DFT results

Formula  Symmetry  Theory  Remark  net magnetization [μB per atom]
W2ReB3  #63  r²SCAN  -  0.00
HfTaTe  #129  GGA-PBE  -  0.00
LiMn2GaO6  R3  r2SCAN+U  -  0.60
Li3LaBi2  P-3m1  r²SCAN  -  0.00
CaFe2PN4  #121  r²SCAN  -  0.00
Li5BO4  #61  r2SCAN+rVV10  -  0.00
WF3  #167  r2SCAN+U  -  0.00
CrTi3N3  #123  r²SCAN  -  0.00
Rb2CoMnS4  #5  r²SCAN  -  0.00
Mg3CdZnTe5  #160  r²SCAN  -  0.00
LaCu3Hf4O12  #204  r²SCAN  the magnetic order is undecided  0.10
CaNiSb  #62  GGA-PBE  -  0.00
hexagonal K3Bi  #194  r²SCAN  -  0.00
Ti6PdSb2  #189  GGA-PBEsol  -  0.00
WReB  #46  r²SCAN  -  0.00
V2SI2  #107  r2SCAN+rVV10  -  0.00
FeNiPd2  #139  r²SCAN  -  1.18
V2CCl2  #164  r2SCAN+rVV10  -  0.00
Cs2BeVF6  Pmc21  r2SCAN+U  -  0.00
Rb2ZrO3  #36  r²SCAN  -  0.00
CaLaF5  #119  r²SCAN  -  0.00
TeAtI  Fmm2  r2SCAN+rVV10  -  0.00
YAc3Te6  #167  r2SCAN+D4  -  0.00
ZnMn3F8  #21  r2SCAN+U+rVV10  the magnetic order is undecided  0.42
ScCu4Sn  #216  r²SCAN  -  0.00
CsMnF4  #189  r2SCAN+U  -  0.00
ScTiC2  #166  r²SCAN  -  0.00
alpha-Be3N2  -  r²SCAN  -  0.00
La6Pd7Bi6  #21  r²SCAN  -  0.00
K2MnSnP  #111  r²SCAN  -  0.00
AgAuCl2  C2/m  r2SCAN+rVV10  -  0.00
BOF  P63  r2SCAN+rVV10  -  0.00